HSE predicts that CdHgZn2S4 in I-42m has a calculated lowest direct bandgap of 2.035 eV.
GGA-PBEsol gives Rh7Au in Fm-3m a ν_VRH of 0.294, a longitudinal wave speed cL in a polycrystal of 5.751 km/s, a polycrystalline shear wave velocity of 3.108 km/s and a θD from elastic constants of 429.2 K.
r²SCAN gives ScZnGaO4 in R3m a cell length a of 3.281 angstrom, a lattice parameter c of 25.57 angstrom, a density of 5.100 g/cm³, a mean nearest-neighbour distance of 1.969 angstrom, a shortest Sc–neighbor distance in the first coordination shell of 2.140 angstrom and a maximum distance from Sc to its first-shell neighbors of 2.150 angstrom.
r²SCAN+D3(BJ) gives LiH3NI in P21, monoclinic a V/N of 16 Å^3/atom.